At the DFT-r2SCAN level, SrCF (C2/m, no. 12) (-1.5% biaxial strain parallel to (001)) shows a volume of 17 Å³/atom.